{"compound": "oxygen atom transfer between RuH2(PF3)3 and N2O to give RuH2(O)(PF3)3 and N2 in the gas phase", "method": "ωB97X-D3(BJ)", "transition-state entropy at 298 K and 1 bar relative to the separated reactants, triplet path, step 2 of 2 [J/(mol K)]": -136.6, "zero-point part of the transition-state enthalpy, triplet route, step 2 of 2, relative to infinitely separated reactants [kJ mol⁻¹]": -9.4}
{"compound": "gas-phase ligand exchange Rh(acac)(cod) + AlI3 → Rh(cod)I + Al(acac)I2", "system": "acac: acetylacetonate, cod: 1,5-cyclooctadiene", "method": "ωB97X-D3(BJ)", "S(TS) − ΣS(isolated starting reactants) at 298 K and 1 bar for step 2 of 2 on the singlet path [J/(mol K)]": -205.0, "ΔZPE‡ relative to separated reactants (singlet path, step 2 of 2) [kJ mol⁻¹]": 3.3}
{"compound": "the gas-phase ligand exchange Pt(CH2CHCH2)2 + GeH4 → PtH(CH2CHCH2) + GeH3CH2CHCH2", "method": "ωB97X-D3(BJ)", "S(TS) − ΣS(isolated starting reactants) at 298 K and 1 bar for step 1 of 2 on the singlet path [J/(mol K)]": -139.8, "ΔZPE‡ relative to separated reactants (singlet path, step 1 of 2) [kJ mol⁻¹]": 4.9}
{"compound": "gas-phase ligand exchange Ta((CH3)3CN)(N(CH3)2)3 + SiH2Cl2 → Ta((CH3)3CN)(N(CH3)2)2Cl + SiH2ClN(CH3)2", "method": "ωB97X-D3(BJ)", "S(TS) − ΣS(isolated starting reactants) at 298 K and 1 bar for step 2 of 2 on the singlet path [J/(mol K)]": -212.8, "ΔZPE‡ relative to separated reactants (singlet path, step 2 of 2) [kJ mol⁻¹]": 11.6}
{"compound": "the gas-phase ligand exchange NbI5 + BCl3 → NbClI4 + BCl2I", "method": "ωB97X-D3(BJ)", "S(TS) − ΣS(isolated starting reactants) at 298 K and 1 bar for step 2 of 2 on the singlet path [J/(mol K)]": -168.8, "ΔZPE‡ relative to separated reactants (singlet path, step 2 of 2) [kJ mol⁻¹]": -0.2}
{"compound": "gas-phase protolysis SiH(N(CH3)2)3 + HBr → SiHBr(N(CH3)2)2 + HN(CH3)2", "method": "ωB97X-D3(BJ)", "S(TS) − ΣS(isolated starting reactants) at 298 K and 1 bar for step 2 of 2 on the singlet path [J/(mol K)]": -158.7, "ΔZPE‡ relative to separated reactants (singlet path, step 2 of 2) [kJ mol⁻¹]": 24.3}
{"compound": "gas-phase protolysis Sc(acac)3 + HI → Sc(acac)2I + Hacac", "system": "Hacac: acetylacetone (enol), acac: acetylacetonate", "method": "ωB97X-D3(BJ)", "S(TS) − ΣS(isolated starting reactants) at 298 K and 1 bar for step 1 of 2 on the singlet path [J/(mol K)]": -160.6, "ΔZPE‡ relative to separated reactants (singlet path, step 1 of 2) [kJ mol⁻¹]": 2.2}
{"compound": "gas-phase reaction CoCp(CO)2 + SiF(OSiH3)3 → CoF(CO)2 + Si(OSiH3)3(cyclo[CHCHCHCHCH])", "system": "second reactant: a molecular model of a fluoride; surface modeled: silica", "method": "ωB97X-D3(BJ)", "remark": "another of the model's groups binds in the highest saddle, which may lie too low", "S(TS) − ΣS(isolated starting reactants) at 298 K and 1 bar for step 2 of 2 on the singlet path [J/(mol K)]": -228.2, "ΔZPE‡ relative to separated reactants (singlet path, step 2 of 2) [kJ mol⁻¹]": 1.0}
{"compound": "ligand-exchange pathway from Co(CH2CHCH2)(CO)3 + Al(C2H5)3 to Co(C2H5)(CO)3 + Al(CH2CHCH2)(C2H5)2 in the gas phase", "method": "ωB97X-D3(BJ)", "S(TS) − ΣS(isolated starting reactants) at 298 K and 1 bar for step 2 of 2 on the singlet path [J/(mol K)]": -214.4, "ΔZPE‡ relative to separated reactants (singlet path, step 2 of 2) [kJ mol⁻¹]": 6.7}
{"compound": "the gas-phase ligand exchange Ir(acac)(cod) + TiCl4 → Ir(cod)Cl + Ti(acac)Cl3", "system": "acac: acetylacetonate, cod: 1,5-cyclooctadiene", "method": "ωB97X-D3(BJ)", "S(TS) − ΣS(isolated starting reactants) at 298 K and 1 bar for step 2 of 2 on the singlet path [J/(mol K)]": -185.8, "ΔZPE‡ relative to separated reactants (singlet path, step 2 of 2) [kJ mol⁻¹]": 2.5}